Calculated properties

Crystal  Space group  System  Method  Remark  Result  measured
BN  P63/mmc, #194  under biaxial strain of +3.6% in the (0001) plane  non-SCC DFTB+LJ (tight binding)  doubtful  harmonic mean of the directional hole effective masses 1.125 m_0  -
K2SbNbO6  Pmm2  -3% biaxial strain in the (100) plane, other dimensions held  LDA  doubtful  harmonic mean of the directional hole effective masses 1.171 m_0  -
ordered Hf0.25Zr0.5Ti0.25O2  C222, #21  -  GGA-PBEsol  doubtful  harmonic mean of the directional hole effective masses 2.789 m_0  -
Na2CuInP2  P-4m2  -  MS2  -  harmonic mean of the directional hole effective masses 0.231 m_0  -
GaP  R-3m, #166  pressure: 12 GPa  LDA  -  harmonic mean of the directional hole effective masses 0.244 m_0  GaP (F-43m) at ambient pressure: hole mass = 0.5 m_e (298 K)
ordered Ge1.5Si1.5N4  Pm, #6  -  GLLB-SC  -  harmonic mean of the directional hole effective masses 1.466 m_0  -
GaAlN2  P3m1  -1.2% biaxial strain in the (0001) plane  GGA-PBE  -  harmonic mean of the directional hole effective masses 0.668 m_0; E(ε) − E(0) 4.523 meV per atom; half-trace of the in-plane stress tensor (compression negative) -5.363 GPa  -
Ga4Te2SeS  P3m1  -  PBEsol+D3  -  harmonic mean of the directional hole effective masses 0.257 m_0  -